Simulation summary

We ran HSE06 on Ag6SeO6 (R-3, #148) (+1% biaxial strain parallel to (11-20)) and found that its volume per atom is 14.3 Å³ per atom.